Computed values

- hexagonal La2O3 (space group P-3m1), Sn on La's site, charge -2, spin 1/2, about C1 symmetry, nucleus: Sn with 3 O at 2.27 to 2.31 Å, part of the defect and with the most spin: HSE06 (remark: this charge is never the stable one; the isotropic part lacks core polarization) smallest-magnitude principal value of the ¹¹⁹Sn hyperfine tensor 49.8 MHz, intermediate-magnitude principal component of the tin-119 hyperfine interaction 1264 MHz, largest-magnitude principal value of the ¹¹⁹Sn hyperfine tensor 1278 MHz